Computed values

Compound; Symmetry; Case; Functional; Tensile surface stress averaged over directions [N/m]
Mo2EuTlO8; P4/nnc, No. 126; (100) slab, 2 O termination above 2 O and TlEuMo2; r2SCAN meta-GGA; 1.1
Mg2CoIr5B2; P4/mbm; (001) surface, ending in half a plane of Mg2CoB2 over 5 Ir; r2SCAN meta-GGA; 1.5
CuHfSi2; P4/nmm, No. 129; (100) slab, CuHfSi2 termination above CuHfSi2; r2SCAN meta-GGA; 1.0
PtGa; P213; (100) surface, ending in PtGa over PtGa; r2SCAN meta-GGA; 1.8
A15 V3Ga; Pm-3n; (111) surface, ending in half a plane of V over Ga; r2SCAN meta-GGA; 1.3
Sn2NiMgLa; P4/nmm, No. 129; (100) slab, Sn2NiMgLa termination above Sn2NiMgLa; r2SCAN meta-GGA; 0.9
Pt2ZrAl; P63/mmc; (10-10) surface, ending in half a plane of Al over Pt2Zr; r2SCAN meta-GGA; 0.7
Ag2BaGe2; I4/mmm, No. 139; (112) slab, Ge termination above BaAg2; r2SCAN meta-GGA; 0.2